α-cristobalite SiO2(101) with 4.9 single silanols per nm², surface O atom (bonded to Si, and to Hf of the adsorbate; 0.4 Å below the adsorbate-free surface's top heavy atom) beside the adsorbed product of the step O-HfCl3* + MeNH2 → O-HfCl2(NHMe)* + HCl (earlier: HfCl4 binds at O-H and loses Cl as HCl), coverage 0.61 per nm²
functional: PBEsol ΔSCF on r2SCAN+rVV10 geometries
remark: its lab check passed, but had no case like this; the product may have lower forms
E_B(O 1s) (adsorbate-free surface E_vac = 0, calibrated to one experimental line): 537.12 eV
O 1s CLS relative to the substrate component: -0.82 eV

amorphous Si₃N₄ with 4.3 NH₂ and 4.3 NH per 100 Å² of surface, reaction N-H* + RuCpEt(CO)2 → N-RuEt(CO)2* + CpH (RuCpEt(CO)2 = dicarbonyl(cyclopentadienyl)(ethyl)ruthenium) at a full inhibitor layer of acetic acid (bound by AcOH + NH2* → C2H3O2* + NH3; 4.3 per nm²), less one molecule per cell,, 1.16 nm² cell, gas at 10 Pa
functional: transition-state theory on optB88-vdW//r2SCAN+rVV10
remark: not checked against measurements; its edge-sharing tetrahedra may be unusually reactive; one patch of a glass that a learned potential made; the slab has a lower form; with estimated vibrations
common logarithm of the net per-site reaction rate in s⁻¹ at 150 °C, competition from other reactions ignored: -17.4
common logarithm of the net per-site reaction rate in s⁻¹ at 250 °C, competition from other reactions ignored: -14.4
common logarithm of the net per-site reaction rate in s⁻¹ at 350 °C, competition from other reactions ignored: -12.4

amorphous InGaZnO₄ cooled from the melt at 3 K/ps, Ga atom (bonded to 4 O; 3.99 Å from the defect) at interstitial H (charge +1; as a hydroxyl; nearest metals Zn at 2.3 Å, Ga at 2.4 Å, In at 2.5 Å, In at 2.8 Å and Zn at 3.0 Å)
functional: DFT-r2SCAN
remark: not checked against measurements; a learned potential made the glass; includes a lasting rearrangement of the glass; without the cell's charged background, about 0.2 eV higher per unit of positive charge; with the core hole its sign may differ
initial-state Ga 1s core-level binding energy shift relative to the Ga average in the defect-free film: 0.02 eV
Ga 1s BE shift (initial state only, same atom, defective minus pristine): 0.02 eV

gaseous Zn2(S2CNEt2)2(Et)2 in the saturated vapor over solid Zn2(S2CNEt2)2(Et)2, molecular crystal, space group P21/c, 2 formula units per primitive cell
functional: r2SCAN+rVV10//rev-vdW-DF2
remark: the same calculation in rev-vdW-DF2 missed its lab check on differences between like compounds; melting and decomposition are ignored
mol. frac. at temp. where VP is 1 Torr: 0.00016

cleavage of one Al–Cl bond in adsorbed Al(CH₃CH(CH₃)O)Cl₂ to give adsorbed Al(CH₃CH(CH₃)O)Cl and Cl on Al-terminated Al₃Ti(110)
functional: harmonic transition-state theory on r2SCAN+rVV10//rev-vdW-DF2
remark: the same calculation in rev-vdW-DF2 missed its lab check on barriers
log10(k_f/s⁻¹) at 200 °C: 9.4
log10(k_f/s⁻¹) at 300 °C: 10.0
log10(k_f/s⁻¹) at 400 °C: 10.4
common logarithm of the rate constant of the back reaction in s⁻¹ per site, at 300 °C and unit coverages: 12.5
log10 of the reactive uptake coefficient per gas-surface collision at T = 300 °C: 0.0

amorphous Ga-Zn oxide (Ga:Zn = 1:5), Zn atom (bonded to 4 O; 3.98 Å from the defect) at an O vacancy holding one H (charge +1; as H on metal; the missing O was bonded to 4 Zn; nearest metals Zn at 1.7 Å, Zn at 2.1 Å, Zn at 2.7 Å, Zn at 2.7 Å and Ga at 3.2 Å)
functional: DFT-r2SCAN
remark: not checked against measurements; a learned potential made the glass; without the cell's charged background, about 0.2 eV higher per unit of positive charge; with the core hole its sign may differ
initial-state Zn 1s core-level binding energy shift relative to the Zn average in the defect-free film: 0.10 eV
Zn 1s BE shift (initial state only, same atom, defective minus pristine): -0.11 eV

gas-phase dissociative electron attachment e⁻ + TiMeCl2 → TiCl2 + CH3⁻
functional: ωB97M-V//ωB97X-D3(BJ)
remark: not checked against measurements
minimum energy thermochemically required for the reaction at 0 K: 2.42 eV

conversion of adsorbed Ti(NH₂)Br₄ to adsorbed Ti(HBr)(NH)Br₃ on the N/Ti-terminated TiN(100) surface
functional: rev-vdW-DF2
N-H bond length in the transition state (breaking bond): 2.17 Å
Br-H bond length in the transition state (forming bond): 1.46 Å
ν‡ (magnitude of the imaginary frequency, fixed slab): 131 cm⁻¹
net Bader charge of the adsorbate at the transition state: -1.02 e
ZPE(TS) − ZPE(reactant state): -0.18 eV

wurtzite GaN with Ca on 16.7% of the cation sites and Si on 16.7% of the cation sites, stress-free, one quasi-random Ga32Ca8Si8N48 cell, single domain
functional: DFT-PBEsol
remark: not checked against measurements; functionals disagree widely
stress-form piezoelectric constant (e33): 0.76 C m⁻²

bare p(2x2) Si(100) slab with buckled Si–Si dimers, band of the umbrella of CH3 bonded to N (4 modes per cell) at the reacting site after the step Hf(NEtMe)4 → Hf(NEtMe)3* + NEtMe*, 1.2 nm² cell
functional: r2SCAN+rVV10
remark: the product may have lower forms
contrib. of named motion to band: 75 %

(112̄0) 180° domain wall in wurtzite CdSe, the armchair inversion boundary
functional: r2SCAN+rVV10
remark: not checked against measurements
domain-wall energy: 125.9 mJ/m²
ΔE‡ for a one-step displacement of the whole domain wall, per wall area: 93.1 mJ/m²
field needed to eliminate the energy barrier to moving the whole wall at 0 K: 19 MV/cm
polarisation change across the domain wall: 98.0 μC/cm2

WSi2 (I4/mmm), C11b structure, in compression along [110], other stresses relaxed
functional: RPBE
true compressive stress at 12% compression: 68.8 GPa
true compressive stress at 14% compression: 80.1 GPa

W(CO)₂(N₂) + CO dissociation channel of the isolated W(CO)₃(N₂) molecule
functional: ωB97M-V//ωB97X-D3(BJ)
remark: not checked against measurements
0 K bond dissociation energy: 2.37 eV

La-substituted InGaZnO₄ (R3m, 25% of the In sublattice, 3.1×10²¹ cm⁻³), crystal with Ga and Zn in separate layers, periodic array of neutral dopants, at the undoped r2SCAN lattice, no spin-orbit coupling
functional: DFT-r2SCAN
remark: not checked against measurements
impurity potential seen by electrons 2.69 eV from E_C at a crystal momentum transfer of 1.12 Å⁻¹ (rms matrix element × V_cell): 19 eV Å³

amorphous SiBCN with 8% H (modelled as Si28B24N54C8H10), reaction Si-C + H2 → Si-H + H-C of one molecule with one Si-C bond, mean over 3 typical bonds
functional: rev-vdW-DF2 on r2SCAN+rVV10 geometries
remark: the same calculation in r2SCAN+rVV10 missed its lab check on reaction energies; the glass is a bond-switching model; this glass's gap and easiest reactions may be those of defects; many such bonds gave no path
reaction energy relative to the gas-phase molecule and the pristine glass (negative = exothermic): 0.93 eV

polar orthorhombic (Pca21) ZrO2 with Dy on 18.8% of the cation sites and compensating vacancies on 4.69% of the O sites, stress-free, one quasi-random Zr26Dy6O61 cell
functional: r2SCAN+rVV10
remark: the polar phase is strongly distorted; a more distorted form of the stress-free polar phase is lower
Dy effective coordination number: 6.5
average length of bonds to Dy: 2.288 Å
Zr effective coordination number: 6.5
average length of bonds to Zr: 2.144 Å
O effective coordination number: 3.4
average length of bonds to O: 2.162 Å

amorphous Ga-Zn oxide (Ga:Zn = 1:1), Zn atom (bonded to 5 O at 1.92 to 2.38 Å), defect-free, quenched sample 2
functional: LAK on r2SCAN geometries
remark: such values missed their lab check; a learned potential made the glass
⁶⁷Zn quadrupole coupling constant (C_Q): -25.5 MHz

clean W(110), reaction Ta(NtBu)(NMe2)3 → Ta(NMe2)3* + NtBu* (Ta(NtBu)(NMe2)3 = (tert-butylimido)tris(dimethylamido)tantalum), 1.13 nm² cell, gas at 10 Pa
functional: transition-state theory on rev-vdW-DF2//r2SCAN+rVV10
remark: this method missed its lab check on sticking probabilities; crowded by its periodic images; with estimated vibrations
common logarithm of the net per-site reaction rate in s⁻¹ at 150 °C, competition from other reactions ignored: 3.8
common logarithm of the net per-site reaction rate in s⁻¹ at 250 °C, competition from other reactions ignored: 4.1
common logarithm of the net per-site reaction rate in s⁻¹ at 350 °C, competition from other reactions ignored: 4.0
common logarithm of the net per-site reaction rate in s⁻¹ at 450 °C, competition from other reactions ignored: 4.0

thermal ALD of Mo on Mo(111) from Mo((CH3)3CN)2(N(CH3)2)2, then H2, doses: 10 Pa for 2 s then 100 Pa for 10 s, with 5 s purges
functional: a mean-field microkinetic model on rev-vdW-DF2 (worse than guessing on published processes)
remark: this model missed its lab check; the model has no sink for the precursor's carbon, so any that stays limits growth; no growth of Mo, with solid C favoured; that may be false, as this functional puts deposition too far uphill
net areal density of Mo atoms added per cycle at 100 °C: 0.00 atoms/nm²

La in place of Hf paired with a vacancy of O at the 180° domain wall on (100) in polar orthorhombic (Pca21) Hf0.5Zr0.5O2, with the tetragonal pattern reversed and the polar layers in register, cations ordered in planes that alternate along c, charge +1, defect at (0, 0, 0) and (0.25, -0.25, -0.25) of the non-polar parent's cell, 3-fold O site, one defect per 51 Å² of wall, wall moving with oxygen crossing the cation plane
functional: r2SCAN+rVV10
remark: not checked against measurements
clean-wall barrier for an equal wall area: 0.112 eV

gas-phase ion-pair formation e⁻ + GaH2(OtBu) → GaH2⁻ + OtBu⁺ (rearranged) + e⁻
functional: B2GP-PLYP-D3(BJ)//ωB97X-D3(BJ)
remark: not checked against measurements
minimum energy thermochemically required for the reaction at 0 K: 8.93 eV

gaseous OsH3⁺, triplet, cation of: osmium trihydride
functional: B2GP-PLYP-D3(BJ)//ωB97X-D3(BJ)
remark: the singlet is spin-contaminated, so the true gap is probably about twice this
electronic energy of the singlet state with respect to the triplet state: 0.36 eV

C (Fd-3m), vacancy of C, net spin 2 μB at charge 0 and 3 μB at charge -1, in a metastable form at charge 0
functional: DFT-r2SCAN
remark: such energies were too low in their lab check
vertical photoluminescence energy for electron capture at charge 0: 2.59 eV
vertical absorption energy for exciting an electron from the defect at charge -1 to the conduction band: 2.79 eV
vertical emission energy for radiative capture of a hole by the defect in charge state -1: 1.57 eV
Franck-Condon photoionization energy for hole release from charge 0: 1.77 eV

pre-reaction adduct for gas-phase formation of HfHI₃ and SiI(NH₂)₃ from HfI₄ and SiH(NH₂)₃, singlet; second reactant: a molecular model of a hydride on nitride; surface modeled: silicon nitride
functional: ωB97X-D3(BJ)
interatomic distance R(Hf-I) for the bond cleaved during the reaction: 2.75 Å
Mayer bond order (MBO) of the Hf–I bond cleaved during the reaction: 1.01
interatomic distance R(Si-H) for the bond cleaved during the reaction: 1.52 Å
Mayer bond order (MBO) of the Si–H bond cleaved during the reaction: 0.75
distance between the Hf and H atoms that become bonded in the reaction: 2.25 Å
Hf-H Mayer bond order (bond formed by the reaction): 0.22